Simulation summary

crystal & symmetry & case & method & remark & result \\
\hline
GaBNP & P3m1 & -3% isotropic strain within the (10-10) plane & DFT (r2SCAN) & - & theoretical Eg 0.7 eV \\
NaAgAu₂Se₂ & C2/m & - & PET-OMat-S (machine-learned potential) & - & formation energy -0.4 eV/atom \\
KBiF4 & P4/mmm & - & hybrid DFT (HSE06) & - & mean atomic volume 17 A^3/atom \\
TaNb₃Pt & Cmmm & - & DFT (PBEsol) & - & theoretical Eg 0.0 eV \\
B19 TiPt & Pmma & +2% biaxial strain in the (001) plane & MACE-MPA-0 (machine-learned potential) & without LO-TO splitting & ω_max(Γ) 203 cm⁻¹ \\
TiWN₂ & Pmmn & - & DFT (r2SCAN) & - & mean atomic volume 10 A^3/atom \\
Sc₂HfTe₄ & Cmmm & +2% isotropic strain within the (001) plane & hybrid DFT (HSE06) & - & density of electronic states g(E) within roughly 0.2 eV on either side of the Fermi level 0.457 states/eV per atom; elastic strain energy 7.026 meV per atom; ⟨σ∥⟩ (tension positive) 1.999 GPa \\
In₇Sn₂ & P-31m & - & DFT-LDA & - & formation energy 0.0 eV/atom \\
BiAsTe & C2/m & pressure: 1 GPa & rVV10 & without LO-TO splitting & ω_max(Γ) 203 cm⁻¹ \\
BaSnWO₆ & P312 & - & CHGNet 0.3.0+D3(BJ) (machine-learned potential) & - & mean atomic volume 16 A^3/atom \\
ordered Sn₀.₃₇₅Ge₀.₆₂₅ & P-4m2 & -1.5% isotropic strain within the (110) plane & PET-MAD-S 1.6 (machine-learned potential) & - & mean atomic volume 27 A^3/atom \\
GaTaO₄ & Cmmm & - & PET-MAD-S 1.6 (machine-learned potential) & - & bulk modulus B 214 GPa \\
SbNO & Cc & +1% isotropic strain within the (001) plane & DFT (PBEsol) & - & elastic strain energy 0.310 meV per atom; ⟨σ∥⟩ (tension positive) 0.251 GPa \\
BaYAgS₂Se & Cmcm & - & DFT (r2SCAN) & - & average high-frequency dielectric constant 5.943; mean long-wavelength refractive index 2.438 \\
HfSiCSn & R3m & - & DFT (PBEsol) & - & min. optical phonon freq. at Γ (imag. as negative) 37.67 cm⁻¹ \\
Zr₂PdSi₂ & Immm & - & DFT (r2SCAN) & - & room-temperature resistivity 20 uOhm cm \\
AgTlSnCl5F & P1 & - & DFT (r2SCAN) & - & average high-frequency dielectric constant 3.186; mean long-wavelength refractive index 1.785 \\
SiCN2 & Pmn21 & +1% biaxial strain in the (001) plane & DFT (PBEsol) & - & min. optical phonon freq. at Γ (imag. as negative) 137.5 cm⁻¹; average high-frequency dielectric constant 5.671; mean long-wavelength refractive index 2.381 \\
B₄N₂PAs & P3m1 & - & GFN1-xTB (tight binding) & - & min. optical phonon freq. at Γ (imag. as negative) 128.2 cm⁻¹ \\
TiAuAl & F-43m & - & MACE-MPA-0 (machine-learned potential) & - & longitudinal sound speed in the polycrystalline material 4.293 km/s; transverse acoustic velocity vT in polycrystalline form 1.909 km/s; Debye temperature derived from elastic moduli 240.5 K \\
Ti₄BN₃ & Pm-3m & - & OFR2 & - & density of electronic states g(E) within roughly 0.2 eV on either side of the Fermi level 0.357 states/eV per atom \\
Si₂Se₃ & R-3m & in the Ge₂Se₃ lattice & rVV10 & without LO-TO splitting & ω_max(Γ) 340 cm⁻¹ \\
YAsO₃ & R3m & - & SCAN & - & mean atomic volume 17 A^3/atom \\
K₂CdGeS₄ & I-4 & - & rev-vdW-DF2 & - & formation energy -0.9 eV/atom \\
Ru3Ni2Al5 & P4/mmm & - & DFT (PBEsol) & - & bulk modulus B 197 GPa \\
9R perovskite BaSiO₃ & - & -4.5% uniaxial deformation along [1-100] & rigid-ion Morse (force field) & - & mean atomic volume 12 A^3/atom \\
ordered Mg₀.₄Cd₀.₆S & R3m & pressure: 1 GPa & DFT (r2SCAN) & - & mean atomic volume 24 A^3/atom \\
BaLaNi2P2 & P-3m1 & - & DFT-LDA & doubtful: it includes the strain energy of another functional's geometry & formation energy -1.0 eV/atom \\
TaTi₂Ru₃ & P4/mmm & - & hybrid DFT (HSE06) & - & theoretical Eg 0.0 eV \\
TiAuZnGa & Pmmm & - & DFT (PBEsol) & - & bulk modulus B 135 GPa \\
Sr₂CdBi₂ & Cmc2₁ & - & hybrid DFT (HSE06) & - & formation energy -0.8 eV/atom \\
SrAgSn3 & I4mm & - & AM05+U+SOC & - & density of electronic states g(E) within roughly 0.2 eV on either side of the Fermi level 0.305 states/eV per atom \\